Calculated properties

Within LAK + defect scattering theory, the point defect As_Ru in ruthenium metal [P6_3/mmc] is found to have a residual resistivity in the dilute limit (averaged over directions) of 8.49 μΩ cm per at.%. Within r²SCAN+rVV10, one H2O molecule in amorphous-phase Sc2O3 (lowest-energy interstitial site of one cell, centre 2.03 Å from the nearest pristine host atom, shortest contact with the host H···O 1.34 Å, static configuration) (remark: a learned potential made the glass; bonds of the glass change; for the intact gas, which may also react with the glass) is found to have a Bader charge of the molecule of -0.11 e, a longest bond length in the molecule of 1.075 Å, a largest displacement of an atom of the glass of 0.70 Å and a strain energy of the glass of 1.47 eV. InMe3 adsorbed on bare α-Al2O3(0001) (associative (non-dissociative) adsorption at 0.73 nm⁻²) was studied in r²SCAN+rVV10 (remark: not checked against measurements; at best metastable, as a reacted form is lower in r2SCAN+rVV10), where its adsorption energy (negative if bound) equals -1.12 eV. NF3 adsorbed on amorphous SiO2 with 4.1 Si-CH3 per nm² (coverage 0.69 per nm², intact) was studied in r²SCAN+rVV10 (remark: not checked against measurements; one small patch, and a learned potential made the glass; at best metastable, as a reacted form is lower in r2SCAN+rVV10), where its adsorption energy (negative if bound) equals -0.34 eV. Within ωB97X-D3(BJ), MoO2I2 + CH3OH → MoO2(CH3O)I + HI (gas-phase protonolysis) is found to have a Mo-I distance (reacting bond in the first reactant) of 2.57 Å, a Mo-I Mayer bond order (reacting bond in the first reactant) of 1.12, a Hirshfeld charge on the Mo in the first reactant of 0.75 e, a H-O distance (reacting bond in the second reactant) of 0.96 Å and a H-O Mayer bond order (reacting bond in the second reactant) of 0.98. Within DFT (r2SCAN), the point defect Ge_Ga in gallium(III) phosphide is found to have a Bader charge of the Ge atom (defect charge +1) of 0.78 e. Within DFT (r2SCAN), the point defect Li_Hf in baddeleyite-type hafnium dioxide (μ_tot(q = +2) = 3 μB, μ_tot(q = +1) = 2 μB) (remark: the same atoms are lower as another defect; the spin is unsure; one charge would lose its carrier to a band; depends on the cell's size; from an extrapolated curve; such values missed their lab check) is found to have a relaxation energy (charge +2, from the geometry of charge +1) of 0.34 eV and a Huang Rhys factor (charge +2, from the geometry of charge +1) of 5.9. Within r²SCAN+rVV10, Al(NMe2)3 adsorbed on Si(100)-(2×1), with one Cl on each dimer atom (associative (non-dissociative) adsorption at 0.85 nm⁻²) (remark: the gap nearly closes, so it's sensitive to the cell and method; at best metastable, as a reacted form is lower in r2SCAN+rVV10) is found to have a shortest nonbonded distance from adsorbate Al to surface Cl of 3.56 Å. the Σ21 (4-21)[11-2] symmetric tilt grain boundary in rock-salt TaC was studied in PBEsol + SOC + Landauer transport (remark: the same calculation in r2SCAN missed its lab check on pure metals' clean boundaries), where its specific resistance equals 1.76 fΩ m², its mean electron reflection probability equals 65.4 % and its Landauer conductance per area equals 0.3715 ×10¹⁵ S/m². Within ωB97M-V/SMD//B3LYP-D4 with no outer waters, the aqueous equilibrium [Ca(H2O)9]²⁺ + NH2OH ⇌ [Ca(NH2OH)(H2O)7]²⁺ + 2 H2O (ligand, in any protonation state: hydroxylamine) (remark: this method missed its lab check; the method's mean absolute error on like measurements is 8.1 log units) is found to have a log10 of the binding constant at 25 °C of 0.5 and a standard Gibbs energy of reaction at 25 °C of -2.9 kJ/mol. Within PBE0-D3(BJ)//ωB97X-D3(BJ), gaseous Mo(EtCp)(NO) (name: (ethylcyclopentadienyl)(nitrosyl)molybdenum) (remark: not checked against measurements; a ground state's spin is unsure) is found to have a vertical ionization energy of 6.44 eV, an adiabatic ionization energy of 6.17 eV, a vertical electron affinity of 1.04 eV and an adiabatic electron affinity of 1.24 eV. the aqueous conversion of [Ga(N2H5)(OH)(H2O)4]³⁺ (octahedral, singlet, ligand bound by 1 amine N, protonated at amine N) to [Ga(N2H4)(H2O)5]³⁺ (octahedral, singlet, ligand bound by 1 amine N) (balanced by liquid water; ligand, in any protonation state: hydrazine) was studied in LC-ωPBE-D3(BJ)/SMD//B3LYP-D4 with no outer waters (remark: not checked against measurements), where its standard Gibbs energy change at 25 °C equals 6.5 kJ/mol. Within r²SCAN-D4/SMD//B3LYP-D4 with no outer waters, the aqueous conversion of [Zn(NH2OH)2(H2O)4]²⁺ (octahedral, singlet, ligand bound by 1 O on N and 1 amine N, protonated at O on N and amine N) to [Zn(NH2OH)2(H2O)4]²⁺ (octahedral, singlet, ligand bound by 1 O on NH and 1 amine N, protonated at O on N and coordinated O on N) (ligand, in any protonation state: hydroxylamine) (remark: not checked against measurements; a structure keeps a stray imaginary mode) is found to have a standard Gibbs energy change at 25 °C of 24.7 kJ/mol. Within transition-state theory on HSE06-D3(BJ)//r²SCAN+rVV10, the reaction O-[C4H12NSi]* + Hf(NMe2)4 → O-Hf(NMe2)3* + [C4H12NSi]NMe2 (Hf(NMe2)4 = tetrakis(dimethylamido)hafnium) at a full inhibitor layer of bis(dimethylamino)dimethylsilane (bound by SiMe2(NMe2)2 + H* → SiC4H12N* + C2H7N; 2.0 per nm²) on OH- and NH-terminated β-Si3N4(0001) (6.0 OH/nm², 6.0 NH/nm²) (cell footprint 1.50 nm², gas pressure set to 10 Pa) (remark: not checked against measurements; from a constrained structure, not a true saddle; the final products' energy is unknown; the slab has a lower form; with estimated vibrations) is found to have a log10 of the net rate per site in s⁻¹, ignoring competing reactions (150 °C) of -39.7, a log10 of the net rate per site in s⁻¹, ignoring competing reactions (250 °C) of -32.7 and a log10 of the net rate per site in s⁻¹, ignoring competing reactions (350 °C) of -27.9. Within r²SCAN with HSE06 band edges + a polaron self-interaction correction, the point defect Na_i in lead zirconate titanate 50/50 [R3m] (remark: a lower state may be missing; such peaks were too low in GaN) is found to have an emission peak if radiative (hole capture at charge 0) of 2.56 eV. an additional F atom in a-W2N (avg. across cells) was studied in r²SCAN on a learned potential's geometries (remark: a learned potential made the glass; too high, as those sites weren't relaxed in DFT), where its median energy of its other sites above the most stable equals 3.13 eV.